When Al4NiYb [Cmcm, No. 63] is calculated with DFT-r2SCAN, the ρ(300 K) for 8 nm × 8 nm wire from r2SCAN is 16.4 μΩ-cm.
We ran DFT-r2SCAN on FeSi-type GaPt and found that its ρ(300 K) for 8 nm × 8 nm wire from r2SCAN is 64.1 μΩ-cm.
When La2AlSi3 [Imm2] is calculated with DFT-r2SCAN, the ρ(300 K) for 8 nm × 8 nm wire from r2SCAN is 29.4 μΩ-cm.
When Si2Th [P6/mmm, No. 191] is calculated with DFT-r2SCAN, the ρ(300 K) for 8 nm × 8 nm wire from r2SCAN is 24.5 μΩ-cm.
We ran DFT-r2SCAN on α-CTa2 and found that its ρ(300 K) for 8 nm × 8 nm wire from r2SCAN is 39.2 μΩ-cm.
We ran DFT-r2SCAN on Ga3Yb [P6_3/mmc, No. 194] and found that its ρ(300 K) for 8 nm × 8 nm wire from r2SCAN is 22.5 μΩ-cm.
When Au2Ba [P6/mmm, No. 191] is calculated with DFT-r2SCAN, the ρ(300 K) for 8 nm × 8 nm wire from r2SCAN is 33.7 μΩ-cm.
When CaLa2Si2Te2 [P-3m1] is calculated with DFT-r2SCAN, the ρ(300 K) for 8 nm × 8 nm wire from r2SCAN is 51.4 μΩ-cm.